DFT results

GGA-PBEsol run on monoclinic Nb2O5 (P2/m) (remark: without LO-TO splitting) finished: maximum zone-center phonon frequency (no LO-TO splitting) = 807 cm⁻¹; vs experimental value: highest zone-centre phonon 995 cm⁻¹ (H, 298 K)